Formula, Space group, System, Method, Remark, VBM depth below vacuum [eV]
InSbSe3, P3m1, "two-dimensional (2D) nanosheet, 3 ML", DFT (LDA), doubtful, 4.72
P, P-3m1, "two-dimensional (2D) nanosheet, 2 ML", HSEsol, -, 6.10
H3CdSI3, P1, "sheet, 2 layers", HISS, doubtful, 6.12
HgPb2Br4, C2/m, "(110) surface, 8.4 Å film", DFT-PBEsol, -, 5.82
Tl4InBr5 (110) surface, I4/m, 7.3 Å thick layer, SCAN+rVV10, -, 5.33
Ga2Si2O7 (010) surface, P21/c, 4.7 Å thick layer, DFT (LDA), -, 7.51
Pb5Se2Te3 (100) surface, I4/mmm, 8.9 Å thick layer, r2SCAN+rVV10, -, 4.84
YbAuSb, -, "(10-10) surface slab, ~8 Å thick", DFT (r2SCAN), 4f levels left out, 4.44